methylated amorphous SiO2 as a model for SiOCH, with 2.8 Si–CH3 nm⁻² and 1.4 OH nm⁻², reaction O-[C5H15N2Si]* + Ru(EtCp)2 → O-Ru(EtCp)* + [C5H15N2Si]EtCp (Ru(EtCp)2 = bis(ethylcyclopentadienyl)ruthenium) at a full inhibitor layer of tris(dimethylamino)(methyl)silane (bound by SiMe(NMe2)3 + H* → SiC5H15N2* + C2H7N; 0.7 per nm²), 1.45 nm² cell, gas at 10 Pa
functional: transition-state theory on optB88-vdW//r2SCAN+rVV10
remark: not checked against measurements; from a constrained structure, not a true saddle; one patch of a glass that a learned potential made; the final products' energy is unknown; the slab may have a lower form; with estimated vibrations
log10 of the net rate per site in s⁻¹, ignoring competing reactions (150 °C): -40.0
log10 of the net rate per site in s⁻¹, ignoring competing reactions (250 °C): -32.6
log10 of the net rate per site in s⁻¹, ignoring competing reactions (350 °C): -27.5

ruthenium monosilicide (Pm-3m, cubic), freestanding [110]-oriented nanowire, 0.48 nm in diameter,, 6 atoms per repeat, as Ru3Si3, 300 K, current along the wire
functional: r²SCAN
remark: not checked against measurements; gapped, so only thermal carriers conduct and the value is very unsure
ballistic conductance: 0.388 G₀
ballistic conductance per cross-sectional area: 0.167 ×10¹⁵ S/m²
ratio to the bulk's ballistic conductance per area: 0.387
ratio to the bulk's conductivity (at the same constant relaxation time): 0.0774

splitting of chemisorbed SiCl3F into adsorbed SiCl2F and a chlorine adatom on Si-terminated WSi2(112) with the tetragonal structure
functional: optB88-vdW//rev-vdW-DF2
remark: the same calculation in rev-vdW-DF2 missed its lab check; DFT didn't follow the whole path; the saddle is mainly another motion than the bond's breaking
activation barrier from the adsorbed reactant: 0.33 eV
energy of the transition state relative to the gas-phase reactant: -0.17 eV

the gas-phase dissociative electron attachment e⁻ + GeHCl → GeH + Cl⁻
functional: PBE0-D3(BJ)//ωB97X-D3(BJ)
remark: not checked against measurements
thermochemical threshold energy at 0 K: 0.52 eV